First-principles data

cubic RuTi (Pm-3m), vacancy-assisted rhodium migration, Rh on an Ti site next to an Ti vacancy, the lowest-energy complex having Rh shifted to Ru's site, μ limits set by elemental references or spontaneous vacancies, other phases excluded; r2SCAN (remark: this method missed its lab check; an upper bound; diffusion in real samples may be far faster); activation energy of diffusion with equilibrium vacancies (Ru-rich) 4.70 eV; activation energy of diffusion with equilibrium vacancies (Ti-rich) 6.39 eV
cubic AlSc (Pm-3m), vacancy-assisted chromium migration, Sc-site species + V_Sc pair, chemical-potential range cut off by elemental precipitation or spontaneous vacancies, stability against other compounds not imposed; optB86b-vdW on r²SCAN geometries (remark: the same calculation in r2SCAN missed its lab check; the whole cell distorts, so it may depend on the cell's size; an upper bound; diffusion in real samples may be far faster); activation energy of diffusion with equilibrium vacancies (Sc-rich) 2.59 eV; activation energy of diffusion with equilibrium vacancies (Al-rich) 1.64 eV
cubic AlMo3 (Pm-3n), vacancy-assisted titanium migration, Mo-site species + V_Mo pair, chemical-potential range cut off by elemental precipitation or spontaneous vacancies, stability against other compounds not imposed; RPBE on r²SCAN geometries (remark: the same calculation in r2SCAN missed its lab check; an upper bound; diffusion in real samples may be far faster); activation energy of diffusion with equilibrium vacancies (Mo-rich) 6.24 eV; activation energy of diffusion with equilibrium vacancies (Al-rich) 5.93 eV
RhAl (Pm-3m), Pt migration by the vacancy mechanism, on Rh's site, paired with a vacancy of Rh, rich limits set by the pure elements or spontaneous vacancies, ignoring other compounds; PBEsol on r²SCAN geometries (remark: the same calculation in r2SCAN missed its lab check; an upper bound; diffusion in real samples may be far faster); activation energy of diffusion with equilibrium vacancies (Rh-rich) 5.29 eV; activation energy of diffusion with equilibrium vacancies (Al-rich) 3.36 eV
hexagonal Ti3SiC2 (titanium carbosilicide) (P63/mmc), vacancy-assisted indium migration, replacing silicon, with a silicon-site vacancy as its partner; optB86b-vdW on r²SCAN geometries (remark: the same calculation in r2SCAN missed its lab check; diffusion in real samples may be far faster); activation energy of diffusion with equilibrium vacancies (against bulk Si) 3.22 eV
cubic Ni3Si (trinickel silicide) (Pm-3m), vacancy-assisted rhenium migration, Ni-site species + V_Ni pair, chemical-potential range cut off by elemental precipitation or spontaneous vacancies, stability against other compounds not imposed; optB86b-vdW on r²SCAN geometries (remark: the same calculation in r2SCAN missed its lab check; diffusion in real samples may be far faster); activation energy of diffusion with equilibrium vacancies (Ni-rich) 2.45 eV; activation energy of diffusion with equilibrium vacancies (Si-rich) 1.85 eV
hexagonal AlNTi2 (P63/mmc), vacancy-assisted tantalum migration, replacing aluminum, with an aluminum-site vacancy as its partner; PBEsol on r²SCAN geometries (remark: the same calculation in r2SCAN missed its lab check; diffusion in real samples may be far faster); activation energy of diffusion with equilibrium vacancies (against bulk Al) 4.07 eV
orthorhombic Mo2C (molybdenum hemicarbide) (Pbcn), vacancy-assisted silver migration, on the Mo site, paired with a V_Mo, axes a < c < b, rich limits from the pure elements or spontaneous vacancy formation, competing phases ignored; RPBE on r²SCAN geometries (remark: the same calculation in r2SCAN missed its lab check; diffusion in real samples may be far faster); activation energy of diffusion with equilibrium vacancies (Mo-rich) 4.96 eV; activation energy of diffusion with equilibrium vacancies (C-rich) 4.68 eV
cubic RuAl (ruthenium monoaluminide) (Pm-3m), vacancy-assisted germanium migration, Ge on an Ru site next to an Ru vacancy, the lowest-energy complex having Ge shifted to Al's site, μ limits set by elemental references or spontaneous vacancies, other phases excluded; RPBE on r²SCAN geometries (remark: the same calculation in r2SCAN missed its lab check; an upper bound; diffusion in real samples may be far faster); activation energy of diffusion with equilibrium vacancies (Ru-rich) 3.22 eV; activation energy of diffusion with equilibrium vacancies (Al-rich) 1.95 eV
hexagonal AlCTi2 (P63/mmc), vacancy-assisted chromium migration, replacing aluminum, with an aluminum-site vacancy as its partner; optB86b-vdW on r²SCAN geometries (remark: the same calculation in r2SCAN missed its lab check; diffusion in real samples may be far faster); activation energy of diffusion with equilibrium vacancies (against bulk Al) 3.73 eV
tetragonal Ti2N (dititanium nitride) (P42/mnm), vacancy-assisted potassium migration, Ti-site species + V_Ti pair, chemical-potential range cut off by elemental precipitation or spontaneous vacancies, stability against other compounds not imposed; PBEsol on r²SCAN geometries (remark: the same calculation in r2SCAN missed its lab check; diffusion in real samples may be far faster); activation energy of diffusion with equilibrium vacancies (Ti-rich) 5.64 eV; activation energy of diffusion with equilibrium vacancies (N-rich) 3.43 eV
hexagonal Zr (zirconium) (P63/mmc), vacancy-assisted vanadium migration, replacing zirconium, with a zirconium-site vacancy as its partner; r2SCAN (remark: this method missed its lab check on differences between solutes); activation energy of diffusion with equilibrium vacancies 2.88 eV; activation energy of diffusion at a fixed vacancy concentration 0.59 eV
V2N (P-31m), Ta migration by the vacancy mechanism, on V's site, paired with a vacancy of V, rich limits set by the pure elements or spontaneous vacancies, ignoring other compounds; PBEsol on r²SCAN geometries (remark: the same calculation in r2SCAN missed its lab check; diffusion in real samples may be far faster); activation energy of diffusion with equilibrium vacancies (V-rich) 5.67 eV; activation energy of diffusion with equilibrium vacancies (N-rich) 3.98 eV
hexagonal NbSi2 (niobium disilicide) (P6222), vacancy-assisted iridium migration, Nb-site species + V_Nb pair, chemical-potential range cut off by elemental precipitation or spontaneous vacancies, stability against other compounds not imposed; PBEsol on r²SCAN geometries (remark: the same calculation in r2SCAN missed its lab check; an upper bound; diffusion in real samples may be far faster); activation energy of diffusion with equilibrium vacancies (Nb-rich) 8.49 eV; activation energy of diffusion with equilibrium vacancies (Si-rich) 6.51 eV
cubic CoSi2 (cobalt disilicide) (Fm-3m), vacancy-assisted palladium migration, Pd on an Si site next to an Si vacancy, the lowest-energy complex having Pd shifted to Co's site, μ limits set by elemental references or spontaneous vacancies, other phases excluded; PBEsol on r²SCAN geometries (remark: the same calculation in r2SCAN missed its lab check; a structure wasn't relaxed in its final electronic state; an upper bound; diffusion in real samples may be far faster); activation energy of diffusion with equilibrium vacancies (Co-rich) 2.64 eV; activation energy of diffusion with equilibrium vacancies (Si-rich) 3.51 eV
hexagonal MoP (molybdenum monophosphide) (P-6m2), vacancy-assisted zinc migration, Mo-site species + V_Mo pair, chemical-potential range cut off by elemental precipitation or spontaneous vacancies, stability against other compounds not imposed; RPBE on r²SCAN geometries (remark: the same calculation in r2SCAN missed its lab check; a structure wasn't relaxed in its final electronic state; a saddle isn't fully relaxed; diffusion in real samples may be far faster); activation energy of diffusion with equilibrium vacancies (Mo-rich) 5.50 eV; activation energy of diffusion with equilibrium vacancies (P-rich) 4.24 eV
tetragonal MoSi2 (moly disilicide) (I4/mmm), vacancy-assisted iridium migration, Ir on an Si site next to an Si vacancy, the lowest-energy complex having Ir shifted to Mo's site, μ limits set by elemental references or spontaneous vacancies, other phases excluded; RPBE on r²SCAN geometries (remark: the same calculation in r2SCAN missed its lab check; may not be converged with the cell's size; an upper bound; diffusion in real samples may be far faster); activation energy of diffusion with equilibrium vacancies (Mo-rich) 1.53 eV; activation energy of diffusion with equilibrium vacancies (Si-rich) 2.22 eV
cubic Mo3Si (trimolybdenum silicide) (Pm-3n), vacancy-assisted calcium migration, Mo-site species + V_Mo pair, chemical-potential range cut off by elemental precipitation or spontaneous vacancies, stability against other compounds not imposed; PBEsol on r²SCAN geometries (remark: the same calculation in r2SCAN missed its lab check; diffusion in real samples may be far faster); activation energy of diffusion with equilibrium vacancies (Mo-rich) 4.98 eV; activation energy of diffusion with equilibrium vacancies (Si-rich) 4.49 eV
cubic AlOs (Pm-3m), vacancy-assisted silver migration, Al-site species + V_Al pair, chemical-potential range cut off by elemental precipitation or spontaneous vacancies, stability against other compounds not imposed; optB86b-vdW on r²SCAN geometries (remark: the same calculation in r2SCAN missed its lab check; an upper bound; diffusion in real samples may be far faster); activation energy of diffusion with equilibrium vacancies (Os-rich) 4.66 eV; activation energy of diffusion with equilibrium vacancies (Al-rich) 5.40 eV
Ni2Al3 (P-3m1), Ir migration by the vacancy mechanism, on Al's site, paired with a vacancy of Al, rich limits set by the pure elements or spontaneous vacancies, ignoring other compounds; optB86b-vdW on r²SCAN geometries (remark: the same calculation in r2SCAN missed its lab check; diffusion in real samples may be far faster); activation energy of diffusion with equilibrium vacancies (Ni-rich) 2.90 eV; activation energy of diffusion with equilibrium vacancies (Al-rich) 3.93 eV
orthorhombic TiSi2 (titanium disilicide) (Fddd), vacancy-assisted osmium migration, Ti-substitutional, in a pair with V_Ti, axes chosen so that c > b > a, rich limits at Δμi = 0 or zero vacancy formation energy, whichever is reached first, without other compounds; RPBE on r²SCAN geometries (remark: the same calculation in r2SCAN missed its lab check; diffusion in real samples may be far faster); activation energy of diffusion with equilibrium vacancies (Ti-rich) 7.59 eV; activation energy of diffusion with equilibrium vacancies (Si-rich) 6.04 eV
hexagonal TaN (tantalum(III) nitride) (P-62m), vacancy-assisted lanthanum migration, Ta-site species + V_Ta pair, chemical-potential range cut off by elemental precipitation or spontaneous vacancies, stability against other compounds not imposed; PBEsol on r²SCAN geometries (remark: the same calculation in r2SCAN missed its lab check; may not be converged with the cell's size; a structure wasn't relaxed in its final electronic state; diffusion in real samples may be far faster); activation energy of diffusion with equilibrium vacancies (Ta-rich) 7.84 eV; activation energy of diffusion with equilibrium vacancies (N-rich) 5.15 eV
Nb4N3 (I4/mmm), Os migration by the vacancy mechanism, on Nb's site, paired with a vacancy of Nb, rich limits set by the pure elements or spontaneous vacancies, ignoring other compounds; PBEsol on r²SCAN geometries (remark: the same calculation in r2SCAN missed its lab check; diffusion in real samples may be far faster); activation energy of diffusion with equilibrium vacancies (Nb-rich) 5.28 eV; activation energy of diffusion with equilibrium vacancies (N-rich) 3.24 eV
hexagonal ZrB2 (zirconium boride) (P6/mmm), vacancy-assisted iridium migration, Zr-site species + V_Zr pair, chemical-potential range cut off by elemental precipitation or spontaneous vacancies, stability against other compounds not imposed; PBEsol on r²SCAN geometries (remark: the same calculation in r2SCAN missed its lab check; may not be converged with the cell's size; diffusion in real samples may be far faster); activation energy of diffusion with equilibrium vacancies (Zr-rich) 9.97 eV; activation energy of diffusion with equilibrium vacancies (B-rich) 6.72 eV
IrSi (Pnma), Mo migration by the vacancy mechanism, on Ir's site, paired with a vacancy of Ir, axes b < a < c, rich limits set by the pure elements or spontaneous vacancies, ignoring other compounds; optB86b-vdW on r²SCAN geometries (remark: the same calculation in r2SCAN missed its lab check; an upper bound; diffusion in real samples may be far faster); activation energy of diffusion with equilibrium vacancies (Ir-rich) 4.24 eV; activation energy of diffusion with equilibrium vacancies (Si-rich) 2.95 eV
tetragonal CNTi2 (I41/amd), vacancy-assisted rhenium migration, ordered-alloy cell, substitutional defect at Ti as a complex with a Ti monovacancy; optB86b-vdW on r²SCAN geometries (remark: the same calculation in r2SCAN missed its lab check; diffusion in real samples may be far faster); activation energy of diffusion with equilibrium vacancies (against bulk Ti) 9.77 eV
cubic Au (gold) (Fm-3m), gold vacancy diffusion, host-atom diffusion; PBEsol on r²SCAN geometries; activation energy of diffusion with equilibrium vacancies 1.35 eV
Ru2Al3 (I4/mmm), Co migration by the vacancy mechanism, on Ru's site, paired with a vacancy of Ru, rich limits set by the pure elements or spontaneous vacancies, ignoring other compounds; r2SCAN (remark: this method missed its lab check; an upper bound; diffusion in real samples may be far faster); activation energy of diffusion with equilibrium vacancies (Ru-rich) 5.73 eV; activation energy of diffusion with equilibrium vacancies (Al-rich) 3.82 eV
MoN (Pnma), Re migration by the vacancy mechanism, on Mo's site, paired with a vacancy of Mo, axes b < c < a, rich limits set by the pure elements or spontaneous vacancies, ignoring other compounds; RPBE on r²SCAN geometries (remark: the same calculation in r2SCAN missed its lab check; the perfect host can distort, which makes this less sure; diffusion in real samples may be far faster); activation energy of diffusion with equilibrium vacancies (Mo-rich) 3.03 eV; activation energy of diffusion with equilibrium vacancies (N-rich) 2.59 eV
cubic HfN (hafnium(III) nitride) (Fm-3m), vacancy-assisted yttrium migration, Hf-site species + V_Hf pair, chemical-potential range cut off by elemental precipitation or spontaneous vacancies, stability against other compounds not imposed; RPBE on r²SCAN geometries (remark: the same calculation in r2SCAN missed its lab check; diffusion in real samples may be far faster); activation energy of diffusion with equilibrium vacancies (Hf-rich) 5.09 eV; activation energy of diffusion with equilibrium vacancies (N-rich) 4.32 eV
tetragonal WSi2 (tungsten silicide) (I4/mmm), vacancy-assisted zirconium migration, W-site species + V_W pair, chemical-potential range cut off by elemental precipitation or spontaneous vacancies, stability against other compounds not imposed; RPBE on r²SCAN geometries (remark: the same calculation in r2SCAN missed its lab check; may not be converged with the cell's size; an upper bound; diffusion in real samples may be far faster); activation energy of diffusion with equilibrium vacancies (W-rich) 9.21 eV; activation energy of diffusion with equilibrium vacancies (Si-rich) 8.30 eV
WC (P-6m2), Sb migration by the vacancy mechanism, on W's site, paired with a vacancy of W, rich limits set by the pure elements or spontaneous vacancies, ignoring other compounds; r2SCAN (remark: this method missed its lab check; diffusion in real samples may be far faster); activation energy of diffusion with equilibrium vacancies (W-rich) 9.93 eV; activation energy of diffusion with equilibrium vacancies (C-rich) 9.47 eV